Simulation summary

Q: What does PET-OMAD-S (machine-learned potential) give for hexagonal Nb4C3Hf (P6_3/mmc) (biaxially strained by -1.5% in the (0001) plane)?
A: The energy relative to the unstrained cell is 6.971 meV/atom and the mean in-plane stress, positive in tension is -5.588 GPa.

Q: What does PET-OMat-S+D3(BJ) (machine-learned potential) give for orthorhombic CdZn2O3 (Cmc2_1) (biaxially strained by +1% in the (001) plane)?
A: The energy relative to the unstrained cell is 1.298 meV/atom and the mean in-plane stress, positive in tension is 1.561 GPa.

Task: estimate the PET-OMat-S (machine-learned potential) result for GeSc2TeS3 (Imm2) (+2.4% biaxial strain in the (001) plane).
Answer: energy relative to the unstrained cell 9.953 meV/atom and mean in-plane stress, positive in tension 2.740 GPa

Q: What does GFN1-xTB (tight binding) give for hexagonal ordered W0.75Mo0.25Se2 (P-6m2) (biaxially strained by -2% in the (0001) plane)?
A: The energy relative to the unstrained cell is 9.304 meV/atom and the mean in-plane stress, positive in tension is -4.054 GPa.

Q: What does PBEsol give for cubic NbSrO3 ([001] axis strained uniaxially by +1%)?
A: The energy relative to the unstrained cell is 1.066 meV/atom and the uniaxial stress, positive in tension is 2.901 GPa.

Task: estimate the PBEsol result for CaMgF4 (Cmmm) (+2.4% uniaxial strain along [100]).
Answer: energy relative to the unstrained cell 3.002 meV/atom and uniaxial stress, positive in tension 3.105 GPa

Q: What does SevenNet-l3i5 (machine-learned potential) give for a sheet of In2GaSe4 (+1.5% biaxial strain in its plane)?
A: The energy relative to the unstrained cell is 2.366 meV/atom and the mean in-plane stress, positive in tension is 1.158 N/m.

Q: What does PET-OMAD-S+D3(BJ) (machine-learned potential) give for trigonal ordered InSe0.25S0.75 (P-3m1) (biaxially strained by +1% in the (0001) plane)?
A: The energy relative to the unstrained cell is 1.429 meV/atom and the mean in-plane stress, positive in tension is 0.881 GPa.

Q: What does PBE give for galena (lead sulfide) ((001) in-plane biaxial strain of +1%, no out-of-plane cell relaxation)?
A: The energy relative to the unstrained cell is 2.273 meV/atom and the mean in-plane stress, positive in tension is 1.329 GPa.

Task: estimate the MEAM (force field) result for tetragonal Pt3Fe (P4/mmm) ([001] axis strained uniaxially by +1.6%).
Answer: energy relative to the unstrained cell 1.577 meV/atom and uniaxial stress, positive in tension 2.282 GPa

Q: What does LAK give for CsCl-type AuLu (biaxially strained by +1% in the (001) plane) (remark: doubtful)?
A: The energy relative to the unstrained cell is 0.709 meV/atom.

Q: What does PET-OMat-S (machine-learned potential) give for orthorhombic TiHfGe2Si2 (F222) (-3% axial strain along [100] at fixed cross-section)?
A: The energy relative to the unstrained cell is 12.26 meV/atom and the uniaxial stress, positive in tension is -8.482 GPa.

Task: estimate the PBE result for tetragonal strontium gallium tantalate (I4/m) (biaxially strained by +0.5% in the (001) plane).
Answer: energy relative to the unstrained cell 0.397 meV/atom and mean in-plane stress, positive in tension 1.184 GPa

Task: estimate the MACE-MPA-0 (machine-learned potential) result for rhombohedral Ti2Zr2CN3 (R-3m) (biaxially strained by -0.75% in the (0001) plane).
Answer: energy relative to the unstrained cell 1.820 meV/atom and mean in-plane stress, positive in tension -3.544 GPa

Task: estimate the CHGNet 0.3.0 (machine-learned potential) result for RuCoSnAl (P4mm) (+2% biaxial strain in the (001) plane).
Answer: energy relative to the unstrained cell 3.839 meV/atom and mean in-plane stress, positive in tension 2.038 GPa

Task: estimate the CHGNet 0.3.0 (machine-learned potential) result for orthorhombic ZrCuKS3 (Cmcm) (biaxially strained by -1% in the (100) plane).
Answer: energy relative to the unstrained cell 0.872 meV/atom and mean in-plane stress, positive in tension -0.653 GPa